Simulation summary

[r²SCAN] Al1 C2 Ti2 V1 (P3m1, no. 156), at the lattice parameters of Ti2NbAlC2 (remark: doubtful): ρ(300 K) = 42.4 μΩ cm
[PBEsol] La2YNi2 (Cmmm): ρ(300 K) = 54.4 μΩ cm
[r²SCAN] MgTaCu2 (P4/mmm): ρ(300 K) = 15.2 μΩ cm
[r²SCAN] Al5 Mo1 Pt1 Ti1 (Pmm2, no. 25): ρ(300 K) = 64.2 μΩ cm
[r²SCAN] N3 Nb2 Zr1 (P-6m2, no. 187): ρ(300 K) = 43.2 μΩ cm
[PBEsol] TaPdS2 (R-3m): ρ(300 K) = 39.5 μΩ cm
[r²SCAN] Mg1 Sr1 Zn5 (I-4m2, no. 119): ρ(300 K) = 20.7 μΩ cm
[r²SCAN] Ga1 P1 Ru2 (P4/mmm, no. 123), at the lattice parameters of Ru2AlP: ρ(300 K) = 6.2 μΩ cm
[r²SCAN] C1 N2 Zr3 (Cm, no. 8), at the lattice parameters of Nb3CN2: ρ(300 K) = 44.6 μΩ cm
[PBEsol] Al3 Ca1 Zn1 (I4mm, no. 107): ρ(300 K) = 10.3 μΩ cm
[r²SCAN] Ba2CuSi (R3m), on the lattice of Ba2PtSi: ρ(300 K) = 59.0 μΩ cm
[PBEsol] Lu1 P1 Se1 Zr1 (R3m, no. 160): ρ(300 K) = 45.4 μΩ cm